DFT results

compound; symmetry; method; result
bixbyite indium(III) oxide; -; r2SCAN+rVV10; "elongation of the equilibrium shape 1; flatness of the equilibrium shape 1; mean surface energy of the equilibrium shape 1.21 J/m²; formation energy of a 5 nm particle -1.772 eV per atom; sphericity of the equilibrium shape 0.86"
CsBe₂ScAl₆V₂O₁₈; No. 166; r2SCAN; "elongation of the equilibrium shape 1; flatness of the equilibrium shape 5.22; share of the equilibrium shape on its main form of face 73 %; mean surface energy of the equilibrium shape 0.46 J/m²; formation energy of a 5 nm particle -3.007 eV per atom"
Co12Ni17; I-43m; r2SCAN; "elongation of the equilibrium shape 1; flatness of the equilibrium shape 1; mean surface energy of the equilibrium shape 2.32 J/m²; formation energy of a 5 nm particle 0.255 eV per atom; sphericity of the equilibrium shape 0.97; share of the equilibrium shape on {100} 13 %"
rock salt indium monoselenide; -; r2SCAN+rVV10; "elongation of the equilibrium shape 1; flatness of the equilibrium shape 1; mean surface energy of the equilibrium shape 0.29 J/m²; formation energy of a 5 nm particle -0.500 eV per atom; sphericity of the equilibrium shape 0.95"